Computed values

compound	symmetry	system	theory	result
Ta4Nb3	P6/mmm	-	r2SCAN-L	near-Fermi-level density of states (DOS, window half-width ≈ 0.2 eV) 0.993 states/eV per atom
triclinic Ag₄Tl₄S₆TeSe	P1, No. 1	+3.6% uniaxial strain parallel to [001]	LDA	theoretical VBM–CBM gap 0.0 eV
tetragonal ordered Sn₀.₈Ge₀.₂Te	I4, No. 79	-	PBEsol	ΔEf -0.2 eV/atom
trigonal InAl₅P₂As₄	P3m1, No. 156	biaxial ε∥ = -1%, (0001) plane	HSE06	theoretical VBM–CBM gap 1.3 eV